[r2SCAN+rVV10] Cs₂C₁₂Te₃ in #6: volumetric mass density = 3.64 g/cm³, decomposition energy ΔEd (compound minus competing phases) = 54 meV/atom, atomisation energy per atom = 6.19 eV/atom, Fermi-level density of states = 0.12 per eV per atom
[r2SCAN+rVV10] Hf₂TaTe₂ in #139: enthalpy of formation = -0.64 eV/atom
[HSEsol] Ba₁₂Mn₂₃BeP₂₄ in #23: enthalpy of formation = -1.02 eV/atom
[HSE06 hybrid DFT] Sc₂TiO₅ in #11: computed E_gap = 5.26 eV
[r2SCAN meta-GGA] NiOs15As32 in C2/m: volume = 17.0 Å^3/atom
[a learned potential, on a structure that the potential relaxed and DFT didn't] LiReN₂ in #194: MLIP-relaxed volume (no DFT relaxation) = 9.09 Å^3/atom, energy of formation ΔEf from a machine-learned interatomic potential at the geometry optimized with that potential rather than DFT = -0.483 eV/atom, MLIP energy above competing phases (MLIP-relaxed structure, no DFT relaxation) = -137 meV/atom
[r2SCAN meta-GGA] TaAs2 in C2/m, (40-1) surface (remark: perhaps lowered by a distortion): E_surf = 1.43 J m-2
[r2SCAN meta-GGA] ZnGa₂TeS₃ in #1: enthalpy of formation = -0.75 eV/atom